compound	symmetry	functional	electronic density of states at the Fermi level N(EF) [per eV per atom]
Ru₁₂Zn₂P₇	No. 174	r2SCAN meta-GGA	0.34
SrZrP₂	No. 166	r2SCAN meta-GGA	0.099